| Compound | Space group | Theory | Result | measured |
|---|---|---|---|---|
| InNbTe3 | P-1 | r²SCAN+rVV10 | density 6.30 g/cm³; energy above competing phases 28 meV/atom; cohesive energy 3.86 eV/atom; states at Fermi level 0.38 per eV per atom | - |
| Mn3CoP3 | Pnma | r²SCAN+rVV10 | density 6.08 g/cm³; energy above competing phases 63 meV/atom; cohesive energy 4.28 eV/atom; states at Fermi level 0.42 per eV per atom | - |
| intermetallic Ba3Mg4Cd2Bi6 | C2/m, monoclinic | r²SCAN | density 6.39 g/cm³; energy above competing phases 2 meV/atom; cohesive energy 2.64 eV/atom | - |
| lanthanum yttrium oxide La3YO6 | P-3m1, trigonal | r²SCAN | density 6.34 g/cm³; energy above competing phases 36 meV/atom; cohesive energy 6.98 eV/atom | - |
| Re4Os5B | P-3m1 | r²SCAN | density 21.03 g/cm³; energy above competing phases 28 meV/atom; cohesive energy 7.72 eV/atom; states at Fermi level 0.48 per eV per atom | - |
| Tb2FeCoC2 | P42/mcm | r²SCAN | density 8.06 g/cm³; energy above competing phases 34 meV/atom; states at Fermi level 0.20 per eV per atom | - |
| intermetallic Ni3In2Bi5 | P-3m1, trigonal | r²SCAN+rVV10 | density 9.45 g/cm³; energy above competing phases 58 meV/atom; cohesive energy 3.31 eV/atom; states at Fermi level 0.51 per eV per atom | - |
| Mg3O2(SeO3) | P2_1/c, monoclinic | r²SCAN+rVV10 | density 4.02 g/cm³; energy above competing phases 132 meV/atom; cohesive energy 4.72 eV/atom | - |
| cobalt vanadium tungsten nitride CoVWN4 | P3m1, trigonal | r²SCAN | density 8.13 g/cm³; energy above competing phases 74 meV/atom; cohesive energy 5.73 eV/atom; states at Fermi level 0.11 per eV per atom | - |
| barium lanthanum tin telluride BaLa2SnTe2 | P-3m1, trigonal | r²SCAN | density 5.72 g/cm³; energy above competing phases 25 meV/atom; cohesive energy 4.59 eV/atom; states at Fermi level 0.05 per eV per atom | - |
| titanium niobium cadmium carbide Ti2NbCdC2 | P6_3/mmc, hexagonal | r²SCAN | density 6.55 g/cm³; energy above competing phases -3 meV/atom; cohesive energy 6.06 eV/atom; states at Fermi level 0.45 per eV per atom | - |
| titanium indium germanide TiIn2Ge | P4/nmm, tetragonal | r²SCAN | density 6.59 g/cm³; energy above competing phases 164 meV/atom; cohesive energy 3.51 eV/atom; states at Fermi level 0.45 per eV per atom | - |
| W2NiC2 | Fmm2 | r²SCAN | density 14.26 g/cm³; energy above competing phases 78 meV/atom; cohesive energy 7.23 eV/atom; states at Fermi level 0.34 per eV per atom | - |
| barium boride Ba3B2 | P6_3/mcm, hexagonal | r²SCAN | density 3.37 g/cm³; cohesive energy 3.79 eV/atom; states at Fermi level 0.67 per eV per atom | - |
| Hg5GaP2O | Pca2_1, orthorhombic | r²SCAN+rVV10 | density 9.87 g/cm³; energy above competing phases 113 meV/atom; cohesive energy 2.22 eV/atom; states at Fermi level 0.14 per eV per atom | - |
| Cd2SeI2 | I-4m2, tetragonal | r²SCAN+D4 | density 5.08 g/cm³; energy above competing phases 12 meV/atom | - |
| K4PbO3(O2) | P-1, triclinic | r²SCAN | density 3.72 g/cm³; energy above competing phases 68 meV/atom; cohesive energy 3.29 eV/atom | - |
| CaCO3 (calcium carbonate) | P2_12_12_1, orthorhombic | r²SCAN | density 3.20 g/cm³; energy above competing phases 259 meV/atom; cohesive energy 5.82 eV/atom | CaCO3 (R-3c): cohesive energy 2849.3 kJ/mol (298 K, enthalpy of atomisation at 298.15 K); CaCO3 (phase not stated): density 2700 kg/m³, or 2.7 g/cm³ (biological mineral) |
| Ag2GaBO4 | Pc, monoclinic | r²SCAN | density 6.61 g/cm³; energy above competing phases 84 meV/atom; cohesive energy 4.74 eV/atom | - |
| lanthanum titanium vanadium nitride LaTiVN4 | P2_1/c, monoclinic | r²SCAN | density 4.90 g/cm³; cohesive energy 6.12 eV/atom | - |
| strontium nickel fluoride SrNiF6 | R-3, rhombohedral | r²SCAN | density 4.03 g/cm³; energy above competing phases 37 meV/atom; cohesive energy 4.17 eV/atom | - |
| ZnTaN2 | R3m | r²SCAN | density 9.17 g/cm³; energy above competing phases 64 meV/atom; cohesive energy 5.58 eV/atom; states at Fermi level 0.06 per eV per atom | - |
| LiFe4N4 | I4/m | r²SCAN | density 4.70 g/cm³; energy above competing phases 43 meV/atom; cohesive energy 4.57 eV/atom; states at Fermi level 0.14 per eV per atom | - |
| MnHfN2 | I41/amd | r²SCAN | density 9.61 g/cm³; energy above competing phases 6 meV/atom; cohesive energy 6.12 eV/atom; states at Fermi level 0.16 per eV per atom | - |
| Y3SiN4F | P6_3mc, hexagonal | r²SCAN | density 5.05 g/cm³; energy above competing phases 52 meV/atom; cohesive energy 6.24 eV/atom | - |
| calcium silver hafnium oxide CaAg2HfO4 | C2/c, monoclinic | r²SCAN | density 6.76 g/cm³; energy above competing phases 15 meV/atom; cohesive energy 5.52 eV/atom | - |
| bismuth indium niobium telluride BiInNbTe5 | P2_1/m, monoclinic | r²SCAN+rVV10 | density 6.74 g/cm³; energy above competing phases 36 meV/atom; cohesive energy 3.44 eV/atom; states at Fermi level 0.07 per eV per atom | - |
| Ge3As6S | P4/mmm, tetragonal | r²SCAN+rVV10 | density 5.73 g/cm³; energy above competing phases 256 meV/atom; cohesive energy 3.22 eV/atom; states at Fermi level 0.40 per eV per atom | - |
| nickel gallium oxide NiGaO3 | P-1, triclinic | r²SCAN+U | density 5.73 g/cm³; energy above competing phases 90 meV/atom | - |
| K2Ba2GaGe2 | Cmcm | r²SCAN | density 3.15 g/cm³; energy above competing phases 45 meV/atom; cohesive energy 2.78 eV/atom; states at Fermi level 0.52 per eV per atom | - |
| tantalum cobalt silicide Ta6Co6Si | P6_3/mmc, hexagonal | r²SCAN | density 13.96 g/cm³; energy above competing phases 43 meV/atom; cohesive energy 6.49 eV/atom; states at Fermi level 0.76 per eV per atom | - |
| Ru2P2S | P2_1, monoclinic | r²SCAN+rVV10 | density 6.81 g/cm³; energy above competing phases 40 meV/atom; cohesive energy 5.40 eV/atom; states at Fermi level 0.10 per eV per atom | - |